Computed values

amorphous ternary oxide containing indium and gallium in a mole ratio of 1 to 1, O atom (bonded to 2 In and 1 Ga at 1.95 to 2.14 Å), defect-free, quenched sample 1 by r2SCAN meta-GGA (remark: such values missed their lab check; a learned potential made the glass) => quadrupole coupling C_Q of ¹⁷O 4.05 MHz, field-gradient asymmetry η 0.35
amorphous phase of In-Ga-Zn-O with 2:3:1 cation stoichiometry, O atom (bonded to 1 In, 1 Ga and 1 Zn; 3.51 Å from the defect) at an O vacancy (charge +2; the missing O was bonded to 2 In, 1 Ga and 1 Zn; nearest metals Ga at 1.7 Å, Zn at 2.1 Å, In at 2.4 Å, In at 2.5 Å and In at 3.5 Å) by HSE06 on r2SCAN geometries (remark: such values missed their lab check; a learned potential made the glass; includes a lasting rearrangement of the glass) => quadrupole coupling C_Q of ¹⁷O 4.99 MHz
InGaZnO4 in a low-density amorphous state at 4.75 g/cm³, O atom (bonded to 1 In, 1 Ga and 1 Zn at 1.84 to 2.14 Å), defect-free, quenched sample 8 by LAK on r2SCAN geometries (remark: such values missed their lab check; a learned potential made the glass) => quadrupole coupling C_Q of ¹⁷O 5.29 MHz
amorphous phase of In-Ga-Zn-O with 3:1:1 cation stoichiometry, O atom (bonded to 2 Ga and 1 Zn; 3.48 Å from the defect) at an O vacancy holding one H (charge +1; as H on metal; the missing O was bonded to 2 In and 2 Zn; nearest metals Zn at 1.8 Å, In at 2.2 Å, Zn at 2.6 Å, In at 3.1 Å and Ga at 3.1 Å) by HSE06 on r2SCAN geometries (remark: such values missed their lab check; a learned potential made the glass) => quadrupole coupling C_Q of ¹⁷O 5.17 MHz
amorphous In-Ga-Zn oxide (In:Ga:Zn = 10:1:1), O atom (bonded to 3 In; 2.59 Å from the defect) at an O vacancy (charge 0; the missing O was bonded to 3 In; nearest metals In at 1.8 Å, In at 1.8 Å, In at 3.0 Å, In at 3.2 Å and In at 3.5 Å) by HSE06 on r2SCAN geometries (remark: such values missed their lab check; a learned potential made the glass) => quadrupole coupling C_Q of ¹⁷O 3.04 MHz
amorphous phase of In-Ga-Zn-O with 1:1:2 cation stoichiometry, O atom (bonded to 1 In and 2 Ga; 2.79 Å from the defect) at interstitial H (charge +1; as a hydroxyl; nearest metals Zn at 2.3 Å, Ga at 2.4 Å, Ga at 2.7 Å, Zn at 2.9 Å and Zn at 3.1 Å) by LAK on r2SCAN geometries (remark: such values missed their lab check; a learned potential made the glass; includes a lasting rearrangement of the glass) => quadrupole coupling C_Q of ¹⁷O 4.94 MHz
amorphous phase of In-Ga-Zn-O with 1:3:2 cation stoichiometry, O atom (bonded to 1 In and 3 Zn; to 1 In and 2 Zn without the defect; 2.73 Å from the defect) at interstitial H (charge -1; as H on metal; nearest metals In at 1.8 Å, Ga at 2.7 Å, Ga at 2.7 Å, Zn at 2.8 Å and Zn at 2.9 Å) by r2SCAN meta-GGA (remark: such values missed their lab check; a learned potential made the glass; usually not the lowest form at this charge) => quadrupole coupling C_Q of ¹⁷O -2.59 MHz, field-gradient asymmetry η 0.56
amorphous ternary oxide containing indium and zinc in a mole ratio of 2 to 1, O atom (neighbours Zn at 1.96 Å (which has 4 O), In at 2.16 Å (5 O), In at 2.31 Å (5 O), In at 2.38 Å (6 O); 2.37 Å from the defect) at an O vacancy (charge +2; the missing O was bonded to 4 In; nearest metals In at 2.0 Å, In at 2.1 Å, In at 2.3 Å, In at 2.6 Å and In at 3.4 Å) by r2SCAN meta-GGA (remark: such values missed their lab check; a learned potential made the glass) => quadrupole coupling C_Q of ¹⁷O -1.48 MHz, field-gradient asymmetry η 0.62